rev-vdW-DF2 run on subsurface interstitial F under the Ru(0001) surface, 1.7 F atoms/nm², most stable site 2.15 to 4.3 Å deep finished: vibrational frequency of F in the fixed host (lowest of three modes) = 451 cm⁻¹, vibrational frequency of F in the fixed host (middle of three modes) = 452 cm⁻¹, vibrational frequency of F in the fixed host (highest of three modes) = 556 cm⁻¹
rev-vdW-DF2 run on F adatom on the Si-terminated TaSi2(10-12) surface, F coverage 1.0 atoms/nm², lowest-energy site finished: vibrational frequency of F in the fixed host (lowest of three modes) = 68 cm⁻¹, vibrational frequency of F in the fixed host (middle of three modes) = 106 cm⁻¹, vibrational frequency of F in the fixed host (highest of three modes) = 591 cm⁻¹
rev-vdW-DF2 run on the transition state for diffusion of F into the Cu(111) surface, 2.0 F atoms/nm², between its most stable site on the surface and that up to 2.15 Å deep finished: vibrational frequency of F in the fixed host (lower of two modes across the path) = 228 cm⁻¹, vibrational frequency of F in the fixed host (higher of two modes across the path) = 288 cm⁻¹
rev-vdW-DF2 run on the transition state for diffusion of F into the Si-terminated NiSi2(111) surface, 2.0 F atoms/nm², between its most stable site on the surface and that up to 2.58 Å deep (remark: a whole plane shifted sideways, so it may depend on the slab's size) finished: vibrational frequency of F in the fixed host (lower of two modes across the path) = 308 cm⁻¹, vibrational frequency of F in the fixed host (higher of two modes across the path) = 379 cm⁻¹
rev-vdW-DF2 run on F adatom on the mixed Ni/Si-terminated NiSi(111) surface, axes b < a < c, the most weakly bound atom of an adsorbed layer of 5.2 F atoms/nm² (4 per cell), with the others left on the surface, most stable site finished: vibrational frequency of F in the fixed host (lowest of three modes) = 96 cm⁻¹, vibrational frequency of F in the fixed host (middle of three modes) = 137 cm⁻¹, vibrational frequency of F in the fixed host (highest of three modes) = 602 cm⁻¹
rev-vdW-DF2 run on F in a subsurface interstitial site of stepped Mo(321), most stable subsurface site within 2.15 Å of the surface, 1.8 F per nm² (remark: a host atom moved far off its site) finished: vibrational frequency of F in the fixed host (lowest of three modes) = 181 cm⁻¹, vibrational frequency of F in the fixed host (middle of three modes) = 285 cm⁻¹, vibrational frequency of F in the fixed host (highest of three modes) = 342 cm⁻¹
rev-vdW-DF2 run on transition state for F penetration into the Al(111) surface, F at 2.0 at./nm², between its strongest binding sites on the surface and within 2.15 Å below it finished: vibrational frequency of F in the fixed host (lower of two modes across the path) = 183 cm⁻¹, vibrational frequency of F in the fixed host (higher of two modes across the path) = 184 cm⁻¹
rev-vdW-DF2 run on subsurface F interstitial at the Si-terminated (112) surface of tetragonal MoSi2, most favorable subsurface site in the 2.15–4.3 Å depth range for the most weakly adsorbed atom at a coverage of 4.8 F atoms per nm² (4 per supercell), the rest left on the surface (remark: metastable, as a structure with a displaced host atom lies lower) finished: vibrational frequency of F in the fixed host (lowest of three modes) = 328 cm⁻¹, vibrational frequency of F in the fixed host (middle of three modes) = 384 cm⁻¹, vibrational frequency of F in the fixed host (highest of three modes) = 405 cm⁻¹